Within rev-vdW-DF2, Ti2PtSe2Te4 (P3m1) (-4.5% uniaxial strain along [11-20]) is found to have a length of lattice vector c of 18.58 Å, a mass per unit volume of 7.079 g/cm³, a mean nearest-neighbor separation of 2.645 Å, a shortest center-to-vertex distance in the Se coordination polyhedron of 2.553 Å, a longest Se bond length in the first coordination shell of 2.602 Å and an average lateral strain of 2.065 %.
NaInF4 (R-3m) was studied in DFT-PBEsol (remark: doubtful), where its length of lattice vector c equals 18.23 Å.
Within DFT-PBE, L10 NiFe (P4/mmm) (+1% uniaxial strain along [100]) is found to have a length of lattice vector c of 3.558 Å, a mass per unit volume of 8.369 g/cm³, a mean nearest-neighbor separation of 2.515 Å, a shortest center-to-vertex distance in the Ni coordination polyhedron of 2.515 Å, a longest Ni bond length in the first coordination shell of 2.540 Å and an average lateral strain of -0.241 %. When unstrained NiFe (tetrataenite, P4/mmm) is measured, the density is 8.28 g/cm³. When unstrained NiFe (tetrataenite, tetraauricupride type, P4/mmm) is measured, a = 2.533, c = 3.582 Å (primitive tetragonal cell, Z=1).
Ge3STe2 (I4/mmm) was studied in DFT-PBEsol (remark: doubtful), where its length of lattice vector c equals 17.13 Å.
otavite (cadmium(II) carbonate) (biaxially strained by +1.5% in the (101̄0) plane) was studied in DFT-r2SCAN, where its length of lattice vector c equals 16.53 Å, its mass per unit volume equals 4.872 g/cm³, its mean nearest-neighbor separation equals 1.494 Å, its shortest center-to-vertex distance in the Cd coordination polyhedron equals 2.301 Å, its longest Cd bond length in the first coordination shell equals 2.331 Å and its lattice strain perpendicular to the (101̄0) planes equals -1.505 %. As measured, unstrained CdCO3 (calcite type (otavite), R-3c) has a = 4.92, c = 16.298 Å (299 K, X-ray diffraction). As measured, unstrained CdCO3 (otavite, calcite type, R-3c) has a density of 4.96 g/cm³ (specific gravity).
Within DFT-PBEsol, rhombohedral gallium monophosphide (No. 166) (biaxially strained by +0.5% in the (112̄0) plane) is found to have a length of lattice vector c of 19.16 Å, a mass per unit volume of 4.110 g/cm³, a mean nearest-neighbor separation of 2.292 Å, a shortest center-to-vertex distance in the Ga coordination polyhedron of 2.373 Å, a longest Ga bond length in the first coordination shell of 2.461 Å and a lattice strain perpendicular to the (112̄0) planes of -0.241 %. In experiments on unstrained GaP (F-43m), the density is 4.13 g/cm³ (theoretical density).
Within DFT-PBEsol, FeCo2 (R3m) (+3% biaxial strain in the (10-10) plane) is found to have a length of lattice vector c of 11.36 Å, a mass per unit volume of 8.400 g/cm³, a mean nearest-neighbor separation of 2.383 Å, a shortest center-to-vertex distance in the Fe coordination polyhedron of 2.300 Å, a longest Fe bond length in the first coordination shell of 2.879 Å and a lattice strain perpendicular to the (101̄0) planes of -2.133 %.
MoSiC2 (P3m1) (+3% biaxial strain in the (10-10) plane) was studied in DFT-r2SCAN, where its length of lattice vector c equals 5.709 Å, its mass per unit volume equals 5.082 g/cm³, its mean nearest-neighbor separation equals 1.950 Å, its shortest center-to-vertex distance in the Si coordination polyhedron equals 1.880 Å, its longest Si bond length in the first coordination shell equals 1.998 Å and its lattice strain perpendicular to the (101̄0) planes equals -1.876 %.